r²SCAN-L gives Fe<sub>6</sub>O in P-31m a net magnetic moment of 2.38 μB per atom. TM gives CrRh<sub>2</sub>Pb in I4/mmm (ε<sub>biax</sub> = -1% in the (001) plane) a net magnetic moment of 0.00 μB per atom. PBEsol predicts that CaBePH in P3m1 has a lowest optical phonon at the zone centre (negative if imaginary) of 228.7 cm⁻¹, a mean electronic relative permittivity of 9.168 and a long-wavelength refractive index (mean over directions) of 3.028. PBEsol gives Ag3VO4 in P-43m (remark: doubtful: the gap is so narrow that the bands may be crossed or inverted) a calculated band gap of 0.04 eV. HSE06 gives Ba2PtNi3 in R-3m (+2% uniaxial strain along [0001], other dimensions held) a density of states within about 0.2 eV of the Fermi level of 0.138 states/eV per atom, an energy relative to the unstrained cell of 2.857 meV/atom and a uniaxial stress, positive in tension of 2.352 GPa. r2SCAN gives TiNi<sub>5</sub> in P6<sub>3</sub>/mmc a density of states within about 0.4 eV of the Fermi level of 1.208 states/eV per atom and an energy relative to the Cmmm structure of 111.0 meV/atom. r2SCAN predicts that HfTiMo<sub>2</sub>O<sub>10</sub> in P-1 (ε_[001] = +1.6%, uniaxial) has a lattice constant a of 5.593 Å, a lattice constant b of 5.761 Å, a lattice constant c of 7.651 Å, a density of 4.451 g/cm³, a mean distance to the nearest neighbour of 1.801 Å and a shortest distance from Hf to its first shell of neighbours of 2.029 Å. OFR2 predicts that Ta3NbRu2 in C2/m has a density of states within about 0.4 eV of the Fermi level of 0.812 states/eV per atom.